compound  system  functional  remark  standard reduction potential vs SHE [V]
aqueous half-reaction [MoOCl2(H2O)3] + e⁻ ⇌ [MoCl2(OH)2(H2O)2]⁻  -  r2SCAN-D4/SMD//B3LYP-D4 with 12 explicit outer waters  the method's mean absolute error on like measurements is 0.30 V  -0.24
aqueous half-reaction [CrO2F4]²⁻ + 3 H⁺ + 3 e⁻ ⇌ [CrF4(OH)(H2O)]²⁻  -  PBE0-D3(BJ)/SMD//B3LYP-D4 with 12 explicit outer waters  the method's mean absolute error on like measurements is 0.19 V  1.90
aqueous half-reaction [Cu(H2O)6]²⁺ + e⁻ ⇌ [Cu(H2O)4]⁺ + 2 H2O  -  ωB97M-V/C-PCM//B3LYP-D4 with no outer waters and a literature proton hydration energy  the same calculation in ωB97M-V/SMD missed its lab check  0.94
aqueous half-reaction [RuO3(OH)(H2O)] + H⁺ + e⁻ ⇌ [RuO(OH)4]  -  r2SCAN-D4/SMD//B3LYP-D4 with 12 explicit outer waters  the method's mean absolute error on like measurements is 0.30 V; spin-contaminated; a structure keeps a stray imaginary mode  1.23
the aqueous half-reaction [Cu(OH)4]⁻ + H⁺ + e⁻ ⇌ [Cu(OH)3(H2O)]⁻  -  ωB97M-V/C-PCM//B3LYP-D4 with no outer waters  the same calculation in ωB97M-V/SMD missed its lab check  1.48
aqueous half-reaction [Co(C2H3N3)(H2O)5]³⁺ + e⁻ ⇌ [Co(C2H3N3)(H2O)5]²⁺  ligand, in any protonation state: 1,2,4-triazole  PBE0-D3(BJ)/SMD//B3LYP-D4 with no outer waters and a literature proton hydration energy  the same calculation in ωB97M-V/SMD missed its lab check; the method's mean absolute error on like measurements is 0.38 V  2.58
aqueous half-reaction [Ce(HO2)2(H2O)5]²⁺ + e⁻ ⇌ [Ce(HO2)2(H2O)5]⁺  ligand, in any protonation state: peroxide  PBE0-D3(BJ)/SMD//B3LYP-D4 with no outer waters and a literature proton hydration energy  the same calculation in ωB97M-V/SMD missed its lab check; the method's mean absolute error on like measurements is 0.38 V  1.00
aqueous half-reaction [CrO3Cl]⁻ + 2 H2O + 3 H⁺ + 3 e⁻ ⇌ [CrCl(OH)3(H2O)2]⁻  -  PBE0-D3(BJ)/SMD//B3LYP-D4 with 12 explicit outer waters  the method's mean absolute error on like measurements is 0.19 V  1.32
aqueous half-reaction [Ce(C2H5NO2)(OH)(H2O)5]³⁺ + H2O + e⁻ ⇌ [Ce(C2H4NO2)(H2O)7]²⁺  ligand, in any protonation state: glycinate  PBE0-D3(BJ)/SMD//B3LYP-D4 with no outer waters and a literature proton hydration energy  the same calculation in ωB97M-V/SMD missed its lab check; the method's mean absolute error on like measurements is 0.38 V  1.53
aqueous half-reaction [Cu(C3H4N2)(H2O)5]²⁺ + e⁻ ⇌ [Cu(C3H4N2)(H2O)3]⁺ + 2 H2O  ligand, in any protonation state: pyrazole  r2SCAN-D4/SMD//B3LYP-D4 with 12 explicit outer waters  the method's mean absolute error on like measurements is 0.30 V  0.32
aqueous half-reaction [SbOF2(OH)3]²⁻ + 2 H⁺ + 2 e⁻ ⇌ [SbF2(OH)3]²⁻ + H2O  -  r2SCAN-D4/SMD//B3LYP-D4 with 12 explicit outer waters  the method's mean absolute error on like measurements is 0.30 V; a species often fell apart among outer waters  0.41
aqueous half-reaction [SnF(OH)5]²⁻ + 2 H⁺ + 2 e⁻ ⇌ [SnF(OH)3]²⁻ + 2 H2O  -  LC-ωPBE-D3(BJ)/SMD//B3LYP-D4 with no outer waters  the same calculation in ωB97M-V/SMD missed its lab check; the method's mean absolute error on like measurements is 0.44 V  -0.21